Simulation summary

With r²SCAN+U, we obtain for Fe2MoO6 (P4_2/mnm) a ΔH_f of -1.75 eV atom⁻¹.
With r²SCAN, we obtain for Mg4Mn3Ga3 (P63/mmc) a ΔH_f of -0.17 eV atom⁻¹.
With r²SCAN+U, we obtain for CoIrO3 (Pmn21) a ΔH_f of -1.10 eV atom⁻¹.
Calculations on barium dicarbide (R-3m) with r²SCAN yield a ΔH_f of -0.03 eV atom⁻¹. Experiment gives BaC2 (I4/mmm) a formation enthalpy of -18 kcal/mol (298 K).
With r²SCAN+rVV10, we obtain for Zn5CN2 (P222_1) a ΔH_f of -0.03 eV atom⁻¹.
Calculations on Nb3Cr2In (P42/mmc) (no spin) with r²SCAN yield a ΔH_f of 0.29 eV atom⁻¹.
Calculations on La3NiO4 (R-3m) with r²SCAN yield a ΔH_f of -3.06 eV atom⁻¹.
With r²SCANh, we obtain for boric oxide (P6_1) a ΔH_f of -2.48 eV atom⁻¹. Experimentally, B2O3 (hexagonal, P3121) has a formation enthalpy of -1272 kJ/mol.
With r²SCAN+rVV10, we obtain for GeBN2Cl (P1) a ΔH_f of -0.89 eV atom⁻¹.
With r²SCAN, we obtain for AuAlSi2 (P3m1) a ΔH_f of -0.15 eV atom⁻¹.
Calculations on SrSc2TiS6 (Cmcm) with r²SCAN yield a ΔH_f of -2.05 eV atom⁻¹.
Calculations on Sn2Ge2Te3 (R-3m) with r²SCAN yield a ΔH_f of -0.07 eV atom⁻¹.
Calculations on Sc16IrGa6Al9 (Fm-3m) with r²SCAN yield a ΔH_f of -0.56 eV atom⁻¹.
Calculations on BiMg2Se3F (P-6m2) with r²SCAN+rVV10 yield a ΔH_f of -1.36 eV atom⁻¹.
Calculations on Mg8Fe2O11 (P-1) with r²SCAN yield a ΔH_f of -2.62 eV atom⁻¹.
With r²SCAN+rVV10, we obtain for FeScSe3 (P2_1/m) a ΔH_f of -1.11 eV atom⁻¹.
With r²SCAN, we obtain for Ta3BC2 (I4_1/amd) a ΔH_f of -0.75 eV atom⁻¹.
Calculations on Cu5O4F (P1) with r²SCAN+rVV10 yield a ΔH_f of -0.89 eV atom⁻¹.
Calculations on Li2FeF4 (P4/mmm) with r²SCANh yield a ΔH_f of -2.77 eV atom⁻¹.
Calculations on BaYAuSe3 (C2/m) with r²SCAN+rVV10 yield a ΔH_f of -1.68 eV atom⁻¹.
Calculations on palmierite-type tristrontium phosphate with r²SCAN yield a ΔH_f of -3.16 eV atom⁻¹. When it is measured, the formation enthalpy is -4129 kJ/mol, or -3.292 eV/atom (298 K).
With r²SCAN, we obtain for YAg3PdO4 (Cmce) a ΔH_f of -1.27 eV atom⁻¹.
Calculations on LiCoMn3O8 (P2_13) with r²SCAN+U yield a ΔH_f of -1.80 eV atom⁻¹.
Calculations on MgSn5N4 (P-3m1) with r²SCAN+rVV10 yield a ΔH_f of -0.15 eV atom⁻¹.
Calculations on Ba2SiAs4 (I-42d) with r²SCAN+rVV10 yield a ΔH_f of -0.92 eV atom⁻¹.
With r²SCAN, we obtain for Cr4B (P-4m2) (non-spin-polarized) a ΔH_f of -0.01 eV atom⁻¹.
Calculations on Zn2O (I-4m2) with r²SCAN yield a ΔH_f of -0.81 eV atom⁻¹.
With r²SCAN+rVV10, we obtain for Ag2CuSbO4 (P1) a ΔH_f of -0.90 eV atom⁻¹.
Calculations on lanthanum pyrosilicate (C2/m) with r²SCAN yield a ΔH_f of -3.26 eV atom⁻¹.
With r²SCAN, we obtain for Gd2Zn2O5 (C222_1) a ΔH_f of -2.64 eV atom⁻¹.
With r²SCAN+rVV10, we obtain for TiAlAs2 (Pmn2_1) a ΔH_f of -0.80 eV atom⁻¹.
Calculations on Lu2HgSiO6 (P-1) with r²SCAN+rVV10 yield a ΔH_f of -3.00 eV atom⁻¹.